{"compound": "MgZn4S2Se3", "space_group": "R3m, no. 160", "method": "PET-OMAD-S+D3(BJ) (machine-learned potential)", "heat of formation [eV/atom]": -0.82}
{"compound": "GaAl5Sb3As3", "space_group": "P3m1, no. 156", "method": "DFT-HSE06", "remark": "doubtful: it includes the strain energy of another functional's geometry", "heat of formation [eV/atom]": -0.39}
{"compound": "Ba2CaSi6", "space_group": "R-3, no. 148", "method": "DFT (LDA)", "heat of formation [eV/atom]": -0.42}
{"compound": "CaSnTe2", "space_group": "P4/mmm, no. 123", "method": "DFT-HSE06", "heat of formation [eV/atom]": -1.05}
{"compound": "ScAuSe2", "space_group": "R3m, no. 160", "method": "DFT-PBEsol", "heat of formation [eV/atom]": -0.95}
{"compound": "Cs2NaLuI6", "space_group": "Fm-3m, no. 225", "method": "WC", "remark": "doubtful: it includes the strain energy of another functional's geometry", "heat of formation [eV/atom]": -1.76}
{"compound": "BaRh2Ga", "space_group": "R-3m, no. 166", "method": "r2SCAN+D3(BJ)", "heat of formation [eV/atom]": -0.47}
{"compound": "A15 Ti3Pd", "method": "PET-MAD-S 1.6 (machine-learned potential)", "heat of formation [eV/atom]": -0.36}
{"compound": "La2Y2Sn2O", "space_group": "I4/mmm, no. 139", "method": "SevenNet-l3i5 (machine-learned potential)", "heat of formation [eV/atom]": -1.44}
{"compound": "Ni3Zn3Ge", "space_group": "R-3m", "method": "rev-vdW-DF2", "heat of formation [eV/atom]": -0.20}
{"compound": "VGa", "space_group": "Cmcm, no. 63", "method": "r2SCAN+rVV10", "heat of formation [eV/atom]": -0.19}
{"compound": "Al3InP2Sb2", "space_group": "Cm, no. 8", "method": "r2SCAN+SOC", "heat of formation [eV/atom]": -0.39}
{"compound": "LaPd2Au4", "space_group": "I4/mmm, no. 139", "method": "PET-MAD-S 1.6 (machine-learned potential)", "heat of formation [eV/atom]": -0.53}
{"compound": "BaLa2Au", "space_group": "P4mm, no. 99", "method": "optPBE-vdW", "heat of formation [eV/atom]": -0.38}
{"compound": "Sc4Ga3N7", "space_group": "R3m, no. 160", "method": "DFT-PBEsol", "heat of formation [eV/atom]": -1.23}
{"compound": "Cd4ZnSTe4", "space_group": "R3m, no. 160", "method": "PET-MAD-S 1.6+D3(BJ) (machine-learned potential)", "heat of formation [eV/atom]": -0.58}
{"compound": "Mg2RhAl3", "space_group": "R-3m, no. 166", "method": "rev-vdW-DF2", "heat of formation [eV/atom]": -0.41}
{"compound": "LaZr2Ir2", "space_group": "I4/mmm, no. 139", "method": "DFT-PBEsol", "heat of formation [eV/atom]": -0.72}
{"compound": "CaAgSeI", "space_group": "R-3m", "method": "r2SCAN-L", "remark": "doubtful: it includes the strain energy of another functional's geometry", "heat of formation [eV/atom]": -1.31}
{"compound": "MgCdVO4", "space_group": "Cm, no. 8", "method": "OFR2", "heat of formation [eV/atom]": -2.08}
{"compound": "TiTaZnC", "space_group": "R3m, no. 160", "method": "DFT-HSE06", "remark": "doubtful: it includes the strain energy of another functional's geometry", "heat of formation [eV/atom]": -0.56}
{"compound": "PtPdAgGa", "space_group": "P4mm, no. 99", "method": "DFT-HSE06", "remark": "doubtful: it includes the strain energy of another functional's geometry", "heat of formation [eV/atom]": -0.56}
{"compound": "MgBeSbH", "space_group": "P3m1, no. 156", "method": "rSCAN", "heat of formation [eV/atom]": -0.11}
{"compound": "MgCu2GeSe4", "space_group": "I-42m, no. 121", "method": "revTPSS", "remark": "doubtful: it includes the strain energy of another functional's geometry", "heat of formation [eV/atom]": -0.44}